DFT results

SrY2Mg9 (space group No. 166) / r2SCAN / magnetization M: 0.00 μB/atom
TlCu3S2 (space group No. 12) / r2SCAN / V/N: 18.0 Å³ per atom
CuIn4 (space group P4/mmm) / r2SCAN / stiffness coefficient c11: 89.9 GPa / stiffness coefficient c12: 34.4 GPa / stiffness coefficient c13: 32.0 GPa / stiffness coefficient c33: 111 GPa / stiffness coefficient c44: 7.4 GPa / stiffness coefficient c66: 33.0 GPa
HfCo2P2 (space group No. 139) / r2SCAN / ħω_p (intraband, unscreened): 2.88 eV / lowest principal unscreened plasma frequency: 2.57 eV / lowest plasmon excitation energy: 21.62 eV / αs (opaque sample): 45 % / luminous transmittance T_lum for a 10 nm thin film: 25 % / hyperbolic window width: 0.00 eV
TaFeRh2 (space group No. 123) / r2SCAN / magnetization M: 0.68 μB/atom
MnNiPtAl (space group I-4m2) / r2SCAN / Mn 3d orbital occupancy per atom: 5.6 / occupied Mn 3d band center relative to the Fermi level: -3.08 eV / Ni 3d orbital occupancy per atom: 8.9 / occupied Ni 3d band center relative to the Fermi level: -2.26 eV / Pt 5d orbital occupancy per atom: 9.0 / occupied Pt 5d band center relative to the Fermi level: -4.41 eV
(NH4)2Cu2P6O18·8H2O (space group No. 2) / r²SCAN+rVV10 / stiffness coefficient c11: 81.8 GPa / stiffness coefficient c12: 22.2 GPa / stiffness coefficient c13: 19.9 GPa / stiffness coefficient c22: 60.4 GPa / stiffness coefficient c23: 26.5 GPa / stiffness coefficient c33: 70.5 GPa
CrNi3Pd12 (space group P4/mmm) / r2SCAN / V/N: 14.2 Å³ per atom
TaMn4Zn (space group F-43m) / r2SCAN / nearest-neighbour Mn–Mn distance: 2.39 Å / nearest-neighbour Mn–Zn distance: 2.83 Å / nearest-neighbour Ta–Mn distance: 2.84 Å
BiNi2SnO6 (space group No. 146) / r²SCAN+U / stiffness coefficient c11: 278 GPa / stiffness coefficient c12: 135 GPa / stiffness coefficient c13: 109 GPa / stiffness coefficient c33: 203 GPa / stiffness coefficient c44: 79.9 GPa / stiffness coefficient c14: -4.4 GPa
Sc3IrCu2 (space group P-3m1) / r2SCAN / E_f: -0.59 eV per atom
BaCa2F8 (space group No. 12) / r2SCAN / nearest-neighbour F–F distance: 1.48 Å / nearest-neighbour Ca–F distance: 2.18 Å / nearest-neighbour Ba–F distance: 2.69 Å
AgZr4Se8 (space group No. 166) / r²SCAN+rVV10 / stiffness coefficient c11: 116 GPa / stiffness coefficient c12: 32.4 GPa / stiffness coefficient c13: 20.9 GPa / stiffness coefficient c33: 43.5 GPa / stiffness coefficient c44: 7.4 GPa / stiffness coefficient c14: -3.3 GPa
BaYAgTe2Se (space group No. 12) / r²SCAN+rVV10 / modulus of rigidity: 23.6 GPa / tensile modulus: 59.6 GPa / Poisson's ratio ν: 0.26 / theoretical density: 6.06 g/cm^3 / bulk modulus (K): 41.4 GPa / universal anisotropy index (5G_V/GR + KV/KR − 6): 0.43
ordered Hf0.25Zr0.75As (space group No. 156) / r2SCAN (remark: metallic, and in good metals electrons carry most of the heat) / ratio of bulk modulus to shear modulus: 1.80 / longitudinal sound velocity: 5.39 km/s / S-wave velocity VS: 3.04 km/s / mean sound velocity vm: 3.38 km/s / Debye temperature θD: 369 K / lower limit of lattice thermal conductivity: 0.86 W/(m·K)
LiVO(CO3) (space group No. 14) / r²SCAN+U / average QTAIM atomic volume of Li: 3.1 Å3 / average QTAIM atomic volume of V: 8.2 Å3 / average QTAIM atomic volume of C: 3.0 Å3 / average QTAIM atomic volume of O: 13.1 Å3
LaNiAl11 (space group No. 12) / r2SCAN (remark: metallic, and in good metals electrons carry most of the heat) / ratio of bulk modulus to shear modulus: 2.16 / longitudinal sound velocity: 6.22 km/s / S-wave velocity VS: 3.33 km/s / mean sound velocity vm: 3.72 km/s / Debye temperature θD: 431 K / lower limit of lattice thermal conductivity: 1.1 W/(m·K)
Ti2Ni2RhIrAl2 (space group No. 115) / r2SCAN / Ti 3d orbital occupancy per atom: 2.9 / normalized first moment of the occupied Ti 3d projected density of states about the VBM: -2.73 eV / Ni 3d orbital occupancy per atom: 8.8 / normalized first moment of the occupied Ni 3d projected density of states about the VBM: -2.57 eV / Rh 4d orbital occupancy per atom: 8.4 / normalized first moment of the occupied Rh 4d projected density of states about the VBM: -3.43 eV
CrSn2O5 (space group No. 2) / r²SCAN+U / electronic DOS at the Fermi energy: 0.18 per eV per atom
Bi2HfF11 (space group No. 72) / r2SCAN / E_f: -2.90 eV per atom
Ra3SrTe4 (space group Cmmm) / r²SCAN+rVV10 / electron effective mass mn* (density of states): 0.70 mₑ / conduction band effective density of states Nc at room temperature: 1.5e+19 per cm³ / splitting between the lowest and second-lowest conduction bands: 0.03 eV / hole effective mass: 0.73 mₑ / m*_DOS,h: 1.8 mₑ / effective density of states in the valence band at room temperature: 5.9e+19 per cm³
MnIrAsO6 (space group No. 163) / r²SCAN+U / K0: 130 GPa
Bi4Ta3O14 (space group No. 15) / r2SCAN / E_f: -2.17 eV per atom
YCu5Ga2 (space group No. 71) / r2SCAN / Y-site Vzz: -5.50 ×10²¹ V/m² / Y quadrupolar asymmetry parameter ηQ: 0.48 / Ga-site Vzz: -5.25 ×10²¹ V/m² / Ga quadrupolar asymmetry parameter ηQ: 0.60 / unsigned quadrupole coupling constant (QCC) of Ga: 21.7 MHz / highest ν_NQR(Ga): 11.5 MHz
ordered Rb0.5K2.5As (space group No. 156) / r²SCAN with spin–orbit coupling / hole-band spin splitting: 54 meV / conduction-band spin splitting Δc: 0.00 meV
Sr3Sn2Bi4 (space group No. 15) / r²SCAN+rVV10 / electronic DOS at the Fermi energy: 0.11 per eV per atom
Y6ZrS8 (space group No. 225) / r2SCAN / magnetization M: 0.00 μB/atom
SrZnAl (space group No. 12) / r2SCAN / 450 nm reflectance: 53 % / 550 nm reflectance: 62 % / 633 nm reflectance: 58 % / 650 nm reflectance: 57 %
Ti2Pd3Cu4 (space group No. 12) / r2SCAN / imaginary part of the dielectric constant due to interband transitions at 0.5 eV: 32 / imaginary part of the dielectric constant due to interband transitions at 0.75 eV: 32 / imaginary part of the dielectric constant due to interband transitions at 1 eV: 30 / imaginary part of the dielectric constant due to interband transitions at 1.25 eV: 27 / imaginary part of the dielectric constant due to interband transitions at 1.5 eV: 29 / imaginary part of the dielectric constant due to interband transitions at 2 eV: 25
Zr4FeGa (space group No. 124) / r²SCAN with spin–orbit coupling / MAE per unit volume: -0.70 MJ/m³ / magnetocrystalline anisotropy (MCA): -0.52 meV per magnetic atom / spin magnetization: 0.11 T
Sr3Rh7B2 (space group No. 166) / r2SCAN / V/N: 16.5 Å³ per atom
Cs2Te2 (space group No. 189) / r²SCAN+rVV10 / energy above the convex hull: 47 meV per atom / cohesion energy: 2.70 eV per atom / theoretical density: 4.13 g/cm^3 / heat of formation with spin-orbit effects included: -1.053 eV per atom